Computed values

Crystal & Space group & Theory & Energy difference ΔE with respect to the R$\bar{3}$m arrangement having 25% dissimilar-atom pairs [meV per atom] \\
\hline
SnGeSeTe & R3m & DFT (r2SCAN) & -29.34 \\